crystal	space group	functional	result
vanadium tin germanide (V₆SnGe)	Pm3̄	DFT-r2SCAN	plasma frequency 2.56 eV; rms Fermi velocity ⟨v_F²⟩^(1/2) 1.65 ×10⁵ m/s; bulk resistivity × electron mean free path 13.9 ×10⁻¹⁶ Ω m²; transport spin polarization P_t 0.0 %
rubidium calcium vanadium sulfide (RbCaVS₄)	P2₁/m	r2SCAN+rVV10	Ca quadrupolar coupling magnitude 2.01 MHz; max. NQR freq. (Ca) 0.421 MHz; V_zz(V) -1.53 ×10²¹ V/m²; electric field gradient asymmetry η at the vanadium nucleus 0.77; V quadrupolar coupling magnitude 1.92 MHz; max. NQR freq. (V) 0.386 MHz
KBaMnCl5	C2/c	r2SCAN+U+rVV10	m(Mn) 4.34 Bohr magnetons
Tl2Zr(BO3)2	R-3m	r2SCAN+rVV10	bulk modulus B_0 68 GPa
calcium iron nickel carbide (Ca₄FeNi₂C₅)	C2/m	DFT-r2SCAN	electron density-of-states effective mass 2.1 m₀; N_C (300 K) 7.5e+19 per cm³; E(next same-spin CB) − E(lowest CB) 0.19 eV; effective hole mass 1.4 m₀; hole DOS effective mass 3.6 m₀; N_V (300 K) 1.7e+20 per cm³
copper nickel platinum oxide (CuNiPt₂O₆)	Cmmm	r2SCAN+U	Ni quadrupolar coupling magnitude 67.9 MHz; max. NQR freq. (Ni) 34.0 MHz
RhPt	R-3m	DFT-r2SCAN	Rh 4d electron count per atom (filled states) 8.1; DOS-weighted average of E − E_F over occupied Rh 4d states -3.06 eV; Pt 5d electron count per atom (filled states) 8.9; DOS-weighted average of E − E_F over occupied Pt 5d states -3.66 eV
CuAsTe	Pnma	DFT-r2SCAN	product of resistivity and electron mean free path along the least favourable axis 77.9 ×10⁻¹⁶ Ω m²
MnHPO₃	P2₁/c	r2SCAN+U shifted to the HSE06 gap	long-wavelength refractive index 1.67; optical dielectric constant 2.79; refractive index n (λ = 589 nm) 1.69; long-wavelength refractive-index anisotropy 0.019; optical anisotropy Δn (589 nm) 0.020; Abbe number (ν_d) 57
lanthanum manganese iridium germanide (La₂MnIr₄Ge₃)	P4̄m2	DFT-r2SCAN	La 5d contribution to N(E_F) in states per eV per La atom 0.74; La 4f contribution to N(E_F) in states per eV per La atom 0.086; Mn 3d contribution to N(E_F) in states per eV per Mn atom 0.37; Ir 5d contribution to N(E_F) in states per eV per Ir atom 0.42; Ge 4s contribution to N(E_F) in states per eV per Ge atom 0.043; Ge 4p contribution to N(E_F) in states per eV per Ge atom 0.43
barium strontium niobium oxide (Ba₃SrNb₂O₉)	P6₃/m	DFT-r2SCAN	energy separation between the two highest valence bands 0.00 eV
laurionite-type Pb(OH)Br	-	DFT-r2SCAN	average Bader volume per Pb atom 23.7 Å³; average Bader volume per O atom 14.9 Å³; average Bader volume per H atom 2.6 Å³; average Bader volume per Br atom 35.8 Å³